First-principles data

crystal  space group  theory  bulk modulus [GPa]
CuGa3P2Se2  #115  r2SCAN  79
La2RuAg  P21/m  PET-OMat-S (machine-learned potential)  45
Ba2Zn2SiIn  #187  MACE-MPA-0 (machine-learned potential)  33
Pd2AuCu  P4/mmm  HSE06  154
ScPd2Cu  #139  PBEsol  154
Mo4AlSnC2  #187  PET-OMAD-S (machine-learned potential)  174
SrPt3Tl2  #191  PET-MAD-S 1.6 (machine-learned potential)  104
CoPd7  #139  EAM (force field)  200